When MgZnO2 [Cm, monoclinic] is calculated with GGA-PBE, the energy of mixing from ZnO and MgO in the P63mc structure is -7.578 meV/atom.